Relaxed structures from a DFT study of these cases:
- tricarbonyl(trimethylenemethane)ruthenium adsorbed on a full inhibitor layer of butanethiol (bound by BuSH → C4H9S* + ½ H2; 5.0 per nm²) on Mo(110), with half a layer of O in threefold hollows (2×1)
- the reaction Ru(tmm)(CO)3 → Ru(tmm)(CO)2* + CO* (Ru(tmm)(CO)3 = tricarbonyl(trimethylenemethane)ruthenium) at a full inhibitor layer of butanethiol (bound by BuSH → C4H9S* + ½ H2; 5.0 per nm²) on Mo(110), with half a layer of O in threefold hollows (2×1)
- the reaction [C4H9S]* + Ru(tmm)(CO)3 → [C4H9S]Ru(tmm)(CO)2* + CO (Ru(tmm)(CO)3 = tricarbonyl(trimethylenemethane)ruthenium) at a full inhibitor layer of butanethiol (bound by BuSH → C4H9S* + ½ H2; 5.0 per nm²) on Mo(110), with half a layer of O in threefold hollows (2×1)
- the reaction Ru(tmm)(CO)3 → RuC6H6O2* + CO* (Ru(tmm)(CO)3 = tricarbonyl(trimethylenemethane)ruthenium) at a full inhibitor layer of butanethiol (bound by BuSH → C4H9S* + ½ H2; 5.0 per nm²) on Mo(110), with half a layer of O in threefold hollows (2×1)
- tricarbonyl(trimethylenemethane)ruthenium adsorbed on a full inhibitor layer of butanethiol (bound by BuSH → C4H9S* + ½ H2; 5.0 per nm²), less one molecule per cell, on Mo(110), with half a layer of O in threefold hollows (2×1)
- the reaction Ru(tmm)(CO)3 → RuC6H6O2* + CO* (Ru(tmm)(CO)3 = tricarbonyl(trimethylenemethane)ruthenium) at a full inhibitor layer of butanethiol (bound by BuSH → C4H9S* + ½ H2; 5.0 per nm²), less one molecule per cell, on Mo(110), with half a layer of O in threefold hollows (2×1)
- the reaction [C4H9S]* + Ru(tmm)(CO)3 → [C4H9S]Ru(tmm)(CO)2* + CO (Ru(tmm)(CO)3 = tricarbonyl(trimethylenemethane)ruthenium) at a full inhibitor layer of butanethiol (bound by BuSH → C4H9S* + ½ H2; 5.0 per nm²), less one molecule per cell, on Mo(110), with half a layer of O in threefold hollows (2×1)

They can include metastable forms and reference structures, such as a clean host or a free molecule. Learned potentials proposed many of the starting structures, and made any amorphous part.

A slab (C32H72Mo104O13S8), relaxed in r2SCAN+rVV10 with the first 52 atoms held:
229
Lattice="13.7045 0 0 -5.4097 13.2607 0 0 0 27.5" pbc="T T F"
Mo 2.164 0.51 6
Mo 9.016 0.51 6
Mo -0.361 1.53 6
Mo 6.492 1.53 6
Mo 3.967 2.55 6
Mo 10.819 2.55 6
Mo 1.443 3.57 6
Mo 8.295 3.57 6
Mo -1.082 4.59 6
Mo 5.77 4.59 6
Mo 3.246 5.61 6
Mo 10.098 5.61 6
Mo 0.721 6.63 6
Mo 7.573 6.63 6
Mo -1.803 7.65 6
Mo 5.049 7.65 6
Mo 2.525 8.671 6
Mo 9.377 8.671 6
Mo 0 9.691 6
Mo 6.852 9.691 6
Mo -2.525 10.711 6
Mo 4.328 10.711 6
Mo 1.803 11.731 6
Mo 8.655 11.731 6
Mo -0.721 12.751 6
Mo 6.131 12.751 6
Mo 0 0 8.223
Mo 6.852 0 8.223
Mo 4.328 1.02 8.223
Mo 11.18 1.02 8.223
Mo 1.803 2.04 8.223
Mo 8.655 2.04 8.223
Mo -0.721 3.06 8.223
Mo 6.131 3.06 8.223
Mo 3.606 4.08 8.223
Mo 10.459 4.08 8.223
Mo 1.082 5.1 8.223
Mo 7.934 5.1 8.223
Mo -1.443 6.12 8.223
Mo 5.41 6.12 8.223
Mo 2.885 7.14 8.223
Mo 9.737 7.14 8.223
Mo 0.361 8.161 8.223
Mo 7.213 8.161 8.223
Mo -2.164 9.181 8.223
Mo 4.688 9.181 8.223
Mo 2.164 10.201 8.223
Mo 9.016 10.201 8.223
Mo -0.361 11.221 8.223
Mo 6.492 11.221 8.223
Mo -2.885 12.241 8.223
Mo 3.967 12.241 8.223
Mo 2.191 0.498 10.414
Mo -0.358 1.532 10.425
Mo 6.504 1.512 10.448
Mo 1.479 3.549 10.433
Mo 8.319 3.57 10.432
Mo 5.778 4.578 10.411
Mo 3.261 5.61 10.419
Mo 0.732 6.626 10.423
Mo 6.879 9.687 10.438
Mo 4.351 10.708 10.434
Mo 1.821 11.724 10.407
Mo 8.679 11.724 10.426
Mo -0.712 12.741 10.429
Mo 9.059 0.514 10.489
Mo 10.825 2.544 10.473
Mo 3.996 2.561 10.463
Mo -1.055 4.588 10.49
Mo 10.135 5.633 10.475
Mo 7.589 6.618 10.471
Mo -1.81 7.641 10.46
Mo 5.077 7.637 10.461
Mo 2.565 8.677 10.478
Mo 9.386 8.67 10.465
Mo 0.011 9.689 10.474
Mo -2.528 10.711 10.485
Mo 6.168 12.752 10.495
Mo 6.825 0.008 12.628
Mo 1.795 2.05 12.601
Mo -0.673 3.195 12.636
Mo 7.897 5.125 12.642
Mo 5.381 6.173 12.635
Mo 0.38 8.248 12.591
Mo 0.168 0.036 12.653
Mo 4.33 1.028 12.695
Mo 8.636 2.084 12.662
Mo 6.241 3.127 12.686
Mo 3.73 4.107 12.693
Mo 10.482 4.105 12.723
Mo 1.295 5.174 12.651
Mo 9.823 7.089 12.668
Mo 2.894 7.186 12.652
Mo 7.276 8.196 12.736
Mo -2.161 9.183 12.721
Mo 4.852 9.277 12.685
Mo 2.276 10.278 12.697
Mo -0.2 11.269 12.67
Mo 6.484 11.308 12.653
Mo -2.79 12.232 12.658
Mo 3.967 12.331 12.653
Mo 11.381 1.139 12.848
Mo 8.955 10.191 12.755
Mo -1.244 6.17 12.875
O 8.365 0.382 13.817
O 5.997 1.447 13.805
O 3.314 2.434 13.797
O 0.989 3.48 13.759
O 6.97 6.501 13.816
O 4.494 7.573 13.824
O 1.946 8.597 13.766
O -0.488 9.62 13.807
O -3.106 10.643 13.83
O 8.09 11.682 13.846
O 5.557 12.652 13.842
O -1.622 4.462 13.923
O 9.404 5.461 13.875
S 10.095 2.501 14.456
S -2.43 7.483 14.514
S 3.814 10.478 14.612
S -1.305 12.7 14.577
S 13.11 1.256 14.666
S 5.261 4.282 14.676
S 0.561 6.25 14.708
S 8.395 8.853 14.789
H -3.586 12.683 15.408
H 6.108 9.207 15.498
H 4.867 2.131 15.651
H 0.351 4.033 15.661
H 3.719 8.481 15.925
C 7.078 9.495 15.905
H 7.148 10.584 15.879
H 7.606 12.509 15.945
C -2.61 12.734 15.897
H 11.457 0.067 15.961
C 4.648 3.143 15.995
H 3.564 3.263 16.049
H 9.463 4.099 16.047
H 2.172 9.336 15.974
C 12.53 0.217 16.075
C 0.281 5.041 16.068
H 10.988 5.792 16.135
C 3.252 9.461 16.053
C 10.012 3.161 16.156
C 10.871 6.875 16.199
H -2.457 10.651 16.34
H 2.905 0.456 16.369
H 11.053 3.383 16.413
H -0.732 5.196 16.444
H 9.819 7.113 16.37
H 2.326 5.22 16.705
H 7.346 6.832 16.738
H 8.301 2.105 16.895
H -0.862 7.4 16.877
C -2.441 11.599 16.887
H 9.795 1.199 17.003
H 5.737 7.426 17.044
C 9.366 2.196 17.133
C 1.323 5.3 17.144
H 6.408 3.387 17.198
C -1.899 7.515 17.209
H -2.08 8.594 17.238
C 5.32 3.428 17.321
C 7.258 8.916 17.299
C 3.675 10.155 17.334
H 4.745 10.389 17.293
C 12.901 0.863 17.396
H 12.499 1.882 17.447
C 6.77 7.476 17.413
H 3.157 11.116 17.418
H -4.515 11.444 17.398
H -1.467 11.675 17.383
H 0.285 0.965 17.466
H 1.239 6.331 17.508
H 8.311 8.983 17.601
H 5.084 4.444 17.659
C -3.569 11.636 17.916
H 5.133 1.402 18.009
H 1.383 3.309 17.955
H 6.698 9.539 18.01
C 1.198 4.329 18.314
H 9.547 4.812 18.285
H -3.645 12.649 18.328
C 4.879 2.407 18.368
H 11.286 0.022 18.541
H 3.786 2.433 18.452
H 3.904 8.345 18.478
H 7.306 12.273 18.481
C 12.381 0.051 18.58
C 9.563 2.653 18.58
H 7.962 4.122 18.601
H -1.939 5.832 18.55
C -2.059 6.921 18.605
H 2.32 9.083 18.62
C 3.391 9.309 18.572
H 0.167 4.336 18.688
H -3.358 9.618 18.693
H 10.632 2.623 18.817
C 6.837 6.962 18.844
C 9.019 4.049 18.861
H 6.453 5.943 18.927
H 10.623 7.094 18.963
H 3.187 4.71 19.085
C -3.396 10.646 19.058
H 9.084 1.924 19.243
H 7.865 6.957 19.216
H -0.031 7.282 19.268
C 2.157 4.672 19.446
H 6.247 7.596 19.513
C -1.052 7.497 19.592
H -2.47 10.839 19.606
H 6.593 2.547 19.69
C 5.506 2.642 19.736
H -1.152 8.582 19.666
H 4.903 10.23 19.828
H -4.224 10.713 19.768
C 12.839 0.613 19.919
H 9.12 4.31 19.917
H 1.924 5.653 19.869
C 3.831 10.013 19.851
H 0.224 0.597 19.995
H 12.517 1.651 20.04
H 3.306 10.963 19.975
H 5.277 3.644 20.106
H 2.112 3.938 20.254
H 5.14 1.924 20.472
H -1.181 7.078 20.591
H 3.634 9.404 20.736
H 12.435 0.037 20.754

A slab (C32H72Mo104O13S8), relaxed in r2SCAN+rVV10 with the first 52 atoms held:
229
Lattice="13.7045 0 0 -5.4097 13.2607 0 0 0 27.5" pbc="T T F"
Mo 2.164 0.51 6
Mo 9.016 0.51 6
Mo -0.361 1.53 6
Mo 6.492 1.53 6
Mo 3.967 2.55 6
Mo 10.819 2.55 6
Mo 1.443 3.57 6
Mo 8.295 3.57 6
Mo -1.082 4.59 6
Mo 5.77 4.59 6
Mo 3.246 5.61 6
Mo 10.098 5.61 6
Mo 0.721 6.63 6
Mo 7.573 6.63 6
Mo -1.803 7.65 6
Mo 5.049 7.65 6
Mo 2.525 8.671 6
Mo 9.377 8.671 6
Mo 0 9.691 6
Mo 6.852 9.691 6
Mo -2.525 10.711 6
Mo 4.328 10.711 6
Mo 1.803 11.731 6
Mo 8.655 11.731 6
Mo -0.721 12.751 6
Mo 6.131 12.751 6
Mo 0 0 8.223
Mo 6.852 0 8.223
Mo 4.328 1.02 8.223
Mo 11.18 1.02 8.223
Mo 1.803 2.04 8.223
Mo 8.655 2.04 8.223
Mo -0.721 3.06 8.223
Mo 6.131 3.06 8.223
Mo 3.606 4.08 8.223
Mo 10.459 4.08 8.223
Mo 1.082 5.1 8.223
Mo 7.934 5.1 8.223
Mo -1.443 6.12 8.223
Mo 5.41 6.12 8.223
Mo 2.885 7.14 8.223
Mo 9.737 7.14 8.223
Mo 0.361 8.161 8.223
Mo 7.213 8.161 8.223
Mo -2.164 9.181 8.223
Mo 4.688 9.181 8.223
Mo 2.164 10.201 8.223
Mo 9.016 10.201 8.223
Mo -0.361 11.221 8.223
Mo 6.492 11.221 8.223
Mo -2.885 12.241 8.223
Mo 3.967 12.241 8.223
Mo 2.19 0.494 10.413
Mo -0.352 1.531 10.428
Mo 1.471 3.545 10.44
Mo 8.323 3.575 10.424
Mo 5.774 4.586 10.418
Mo 3.272 5.613 10.426
Mo 0.73 6.615 10.422
Mo 6.876 9.694 10.432
Mo 4.347 10.717 10.436
Mo 1.826 11.733 10.414
Mo 8.68 11.723 10.425
Mo -0.711 12.734 10.433
Mo 9.042 0.53 10.459
Mo 6.512 1.522 10.463
Mo 3.986 2.55 10.47
Mo 10.833 2.554 10.465
Mo -1.059 4.59 10.493
Mo 10.14 5.625 10.481
Mo 7.578 6.621 10.469
Mo -1.808 7.636 10.454
Mo 5.073 7.665 10.463
Mo 2.552 8.671 10.469
Mo 9.38 8.67 10.459
Mo 0.01 9.671 10.456
Mo -2.515 10.702 10.495
Mo 6.153 12.761 10.506
Mo 0.205 0.013 12.642
Mo 6.851 0.03 12.632
Mo 1.801 2.052 12.621
Mo 7.899 5.115 12.619
Mo 2.886 7.184 12.65
Mo 0.361 8.245 12.603
Mo 2.245 10.26 12.65
Mo 6.494 11.287 12.646
Mo 4.332 1.042 12.689
Mo 8.74 2.047 12.667
Mo 6.273 3.107 12.675
Mo -0.693 3.162 12.679
Mo 3.711 4.093 12.655
Mo 10.453 4.086 12.743
Mo 1.275 5.169 12.655
Mo 5.384 6.134 12.697
Mo 9.836 7.123 12.658
Mo 7.267 8.198 12.744
Mo -2.168 9.198 12.7
Mo 4.867 9.237 12.669
Mo -0.178 11.269 12.684
Mo -2.8 12.242 12.678
Mo 3.958 12.277 12.714
Mo 11.322 1.066 12.761
Mo 8.947 10.187 12.761
Mo -1.265 6.182 12.862
O 5.996 1.451 13.805
O 3.342 2.431 13.813
O 1 3.502 13.772
O 9.407 5.485 13.832
O 7.02 6.511 13.817
O 4.482 7.592 13.826
O 1.952 8.598 13.764
O -0.514 9.606 13.821
O -3.114 10.633 13.825
O 8.082 11.689 13.847
O 5.586 12.658 13.846
O 8.367 0.402 13.856
O -1.631 4.478 13.902
S 13.05 1.312 14.521
S -1.213 12.579 14.54
S 10.003 2.593 14.649
S 5.209 4.446 14.556
S -2.466 7.453 14.591
S 3.705 10.656 14.555
S 0.536 6.273 14.708
S 8.32 8.924 14.826
H 6.57 10.532 15.259
H 3.158 3.847 15.692
H 8.324 3.938 15.705
H 0.438 4.104 15.749
H 1.748 11.469 15.654
H 7.932 2.202 15.808
H 1.928 9.709 15.845
C 6.962 9.676 15.81
C 8.724 2.945 15.935
H 10.79 5.531 15.923
H 6.168 8.926 15.877
C 2.445 10.668 15.914
H -2.893 11.462 15.852
H 6.862 12.764 15.892
H 4.871 2 16.041
C 4.176 4.03 16.037
H 9.471 6.709 16.027
C 12.554 0.533 16.11
C 0.148 5.103 16.079
C 10.554 6.587 16.073
C -1.995 12.021 16.122
H -0.933 5.105 16.221
H 11.671 1.089 16.436
H -0.778 10.273 16.357
H -2.263 12.943 16.645
H 4.203 4.927 16.66
H 4.528 12.39 16.667
C 4.754 2.824 16.752
H -4.618 13.206 16.798
C -1.023 11.178 16.925
H 0.439 1.648 17.031
C 0.002 0.645 17.092
H 5.755 3.07 17.121
H 1.967 5.547 17.139
H 8.294 10.79 17.074
H -0.085 11.727 17.066
C 7.44 10.109 17.185
H 2.988 13.042 17.175
C 9.362 2.885 17.312
H 10.21 3.578 17.349
C 0.89 5.533 17.333
C -2.553 7.159 17.341
H -1.46 7.153 17.28
C 3.096 10.899 17.262
H -2.848 8.209 17.439
H 3.843 10.118 17.448
C 3.734 12.273 17.414
H 9.772 1.882 17.476
H 2.92 2.001 17.51
H 0.619 6.561 17.601
H 6.633 10.697 17.644
H 8.607 8.373 17.653
C 3.866 2.383 17.913
H 2.32 10.77 18.028
C 7.807 8.96 18.113
H -2.519 10.233 18.147
H 4.871 0.478 18.169
H 0.893 3.584 18.24
H 7.94 4.204 18.244
H 6.947 8.286 18.203
C -1.599 10.811 18.288
H 7.547 2.5 18.389
C 8.376 3.214 18.427
H 11.007 5.326 18.442
C 13.279 0.376 18.531
H 3.606 3.25 18.533
C 0.598 4.605 18.509
H 9.604 6.36 18.608
C 10.7 6.37 18.565
H -0.295 9.111 18.617
H 7.367 12.666 18.591
H -0.484 4.573 18.686
H 12.536 1.126 18.828
C 4.539 1.324 18.777
H -1.888 11.725 18.819
C 4.282 12.488 18.818
H 10.219 0.178 18.91
C -0.606 10.023 19.132
H 4.987 11.697 19.089
H -3.915 12.909 19.213
H 5.421 1.733 19.275
H 0.29 10.619 19.325
H 9.116 10.092 19.421
C 0.754 0.403 19.492
H 3.867 0.943 19.548
H 1.253 1.376 19.473
C 8.237 9.445 19.491
H 2.399 5.046 19.632
H 3.479 12.477 19.56
C 9.021 3.176 19.807
C 1.316 5.032 19.781
H -1.344 6.905 19.849
H 9.836 3.898 19.88
C -2.436 6.919 19.865
H 9.434 2.187 20.017
H -2.75 7.954 20.02
H 7.443 10.025 19.968
H 1.016 6.04 20.081
H -1.029 9.738 20.096
H 8.486 8.613 20.153
H 0.444 0.203 20.519
H 8.299 3.409 20.592
H 1.102 4.358 20.612
H 10.938 6.336 20.727

A slab (C39H78Mo104O16RuS8), relaxed in r2SCAN+rVV10 with the first 52 atoms held:
246
Lattice="13.7045 0 0 -5.4097 13.2607 0 0 0 30" pbc="T T F"
Mo 2.164 0.51 6
Mo 9.016 0.51 6
Mo -0.361 1.53 6
Mo 6.492 1.53 6
Mo 3.967 2.55 6
Mo 10.819 2.55 6
Mo 1.443 3.57 6
Mo 8.295 3.57 6
Mo -1.082 4.59 6
Mo 5.77 4.59 6
Mo 3.246 5.61 6
Mo 10.098 5.61 6
Mo 0.721 6.63 6
Mo 7.573 6.63 6
Mo -1.803 7.65 6
Mo 5.049 7.65 6
Mo 2.525 8.671 6
Mo 9.377 8.671 6
Mo 0 9.691 6
Mo 6.852 9.691 6
Mo -2.525 10.711 6
Mo 4.328 10.711 6
Mo 1.803 11.731 6
Mo 8.655 11.731 6
Mo -0.721 12.751 6
Mo 6.131 12.751 6
Mo 0 0 8.223
Mo 6.852 0 8.223
Mo 4.328 1.02 8.223
Mo 11.18 1.02 8.223
Mo 1.803 2.04 8.223
Mo 8.655 2.04 8.223
Mo -0.721 3.06 8.223
Mo 6.131 3.06 8.223
Mo 3.606 4.08 8.223
Mo 10.459 4.08 8.223
Mo 1.082 5.1 8.223
Mo 7.934 5.1 8.223
Mo -1.443 6.12 8.223
Mo 5.41 6.12 8.223
Mo 2.885 7.14 8.223
Mo 9.737 7.14 8.223
Mo 0.361 8.161 8.223
Mo 7.213 8.161 8.223
Mo -2.164 9.181 8.223
Mo 4.688 9.181 8.223
Mo 2.164 10.201 8.223
Mo 9.016 10.201 8.223
Mo -0.361 11.221 8.223
Mo 6.492 11.221 8.223
Mo -2.885 12.241 8.223
Mo 3.967 12.241 8.223
Mo 2.185 0.49 10.412
Mo 9.037 0.532 10.447
Mo -0.353 1.535 10.421
Mo 1.471 3.544 10.439
Mo 8.323 3.576 10.426
Mo 5.772 4.591 10.423
Mo 3.274 5.609 10.428
Mo 0.732 6.613 10.424
Mo 6.88 9.696 10.426
Mo 4.341 10.714 10.437
Mo 1.828 11.73 10.421
Mo 8.682 11.727 10.424
Mo -0.711 12.731 10.432
Mo 6.517 1.524 10.463
Mo 3.989 2.541 10.476
Mo 10.828 2.559 10.462
Mo -1.061 4.589 10.492
Mo 10.141 5.625 10.486
Mo 7.577 6.622 10.469
Mo -1.805 7.634 10.454
Mo 5.071 7.67 10.468
Mo 2.547 8.668 10.472
Mo 9.379 8.669 10.457
Mo 0.014 9.667 10.456
Mo -2.512 10.703 10.495
Mo 6.153 12.763 10.498
Mo 0.198 0.027 12.642
Mo 6.854 0.029 12.63
Mo 1.796 2.049 12.613
Mo 7.892 5.122 12.62
Mo 0.364 8.242 12.608
Mo 4.872 9.228 12.635
Mo 6.5 11.278 12.638
Mo 4.331 1.043 12.665
Mo 11.311 1.059 12.727
Mo 8.752 2.043 12.681
Mo 6.27 3.114 12.678
Mo -0.704 3.163 12.672
Mo 3.705 4.103 12.658
Mo 1.272 5.166 12.659
Mo 5.38 6.137 12.704
Mo 9.835 7.125 12.655
Mo 2.881 7.194 12.658
Mo -2.164 9.195 12.694
Mo 2.234 10.263 12.694
Mo -0.185 11.275 12.691
Mo -2.796 12.246 12.693
Mo 3.96 12.255 12.711
Mo 10.435 4.078 12.758
Mo 7.266 8.202 12.751
Mo 8.95 10.183 12.752
Mo -1.258 6.175 12.859
O 5.984 1.443 13.796
O 3.346 2.423 13.792
O 0.993 3.49 13.768
O 9.401 5.5 13.831
O 7.015 6.511 13.822
O 4.48 7.616 13.824
O 1.947 8.589 13.787
O -0.518 9.603 13.819
O -3.117 10.625 13.815
O 8.09 11.693 13.835
O 5.592 12.664 13.82
O 8.373 0.395 13.855
O -1.643 4.472 13.899
S 13.011 1.322 14.518
S 5.191 4.446 14.576
S -2.447 7.451 14.576
S 3.653 10.747 14.597
S -1.206 12.512 14.598
S 9.907 2.656 14.738
S 0.541 6.243 14.73
S 8.345 8.93 14.815
H 6.598 10.545 15.272
H 7.945 3.897 15.414
H 1.832 12.015 15.49
H 3.09 3.965 15.653
H 0.376 4.053 15.718
H 4.665 1.923 15.752
H 7.825 2.169 15.805
C 8.478 3.047 15.847
H -2.587 10.955 15.821
H 10.758 5.544 15.911
C 7.154 9.832 15.882
H 6.294 13.073 15.861
C 4.116 3.976 16.018
H 9.497 6.781 16.038
C 2.604 11.402 15.961
C 12.573 0.437 16.068
H 2.337 1.091 16.051
C 0.091 5.048 16.06
H -0.995 5.058 16.14
C 10.572 6.608 16.068
C -1.814 11.657 16.135
H 8.028 13.056 16.231
H 6.439 9.093 16.253
H -0.334 10.12 16.251
H 2.135 10.528 16.414
H 3.895 13.047 16.442
H 1.666 2.595 16.634
C 4.548 2.629 16.574
H 8.637 11.206 16.555
H 4.24 4.788 16.741
O 2.772 7.999 16.672
H -2.256 12.452 16.74
C 2.208 1.701 16.95
O 7.168 6.507 16.935
C -0.668 10.972 16.852
H 0.176 11.66 16.93
H 5.529 2.735 17.039
C 7.875 10.56 17.003
C 3.415 12.207 16.959
H 11.473 1.992 17.051
C 12.372 1.395 17.222
H -0.501 2.1 17.263
C 8.94 3.356 17.26
H 9.47 4.312 17.262
H 1.827 5.252 17.331
H -1.429 6.934 17.348
C -2.498 7.159 17.326
H -2.573 8.25 17.316
C 0.745 5.423 17.383
C 3.591 7.767 17.431
H 4.215 11.586 17.377
H 7.146 11.222 17.484
C 3.552 2.047 17.578
H 9.655 2.599 17.595
H 0.619 6.494 17.578
C 6.328 6.91 17.598
H 9.361 9.142 17.624
H 7.202 0.17 17.658
H 1.571 1.156 17.653
H 7.028 4.113 17.884
H 4.001 1.142 18.005
C 8.536 9.701 18.071
C 2.517 12.725 18.083
H 0.08 8.673 18.247
H -2.025 10.013 18.231
H 7.298 2.428 18.286
C 7.781 3.409 18.252
C -1.053 10.515 18.258
H 3.404 2.736 18.42
H 0.365 3.56 18.388
H 7.832 8.953 18.45
C 12.268 0.641 18.546
C 0.13 4.618 18.527
H -0.961 4.692 18.456
H 9.452 6.808 18.512
H 1.927 11.893 18.484
H 6.037 13.18 18.487
H 10.636 5.52 18.597
C 10.528 6.609 18.577
H 13.178 0.048 18.693
Ru 4.921 7.451 18.785
H 9.308 0.945 18.856
C -0.012 9.576 18.856
H 0.975 10.045 18.889
H -3.989 11.338 18.869
H -1.188 11.393 18.902
H 3.406 5.068 19.108
C 5.32 9.293 19.056
C 8.697 0.118 19.22
H 5.187 4.642 19.24
C 9.032 10.562 19.226
O 5.523 10.387 19.335
C 4.399 5.368 19.41
H 11.209 2.229 19.582
C 12.064 1.565 19.738
C 8.223 3.807 19.654
H 8.618 4.826 19.668
H 8.194 11.063 19.718
H 3.958 12.662 19.699
H -0.765 2.197 19.899
C 0.575 5.054 19.916
C -2.616 7.197 19.863
H -2.717 8.284 19.872
H -0.274 9.276 19.872
H 8.023 0.513 19.984
H 9.01 3.144 20.021
H 0.457 6.133 20.046
H -1.555 6.965 19.968
H 9.56 9.976 19.981
H 1.622 4.81 20.105
H 2.523 7.069 20.271
H 7.395 3.755 20.364
H 6.704 6.077 20.545
C 4.547 6.308 20.478
C 3.54 7.323 20.539
H 11.885 1.001 20.655
H -0.017 4.563 20.692
C 5.884 6.769 20.691
H 10.572 6.803 20.742
H 3.659 8.13 21.252
H 6.053 7.568 21.403
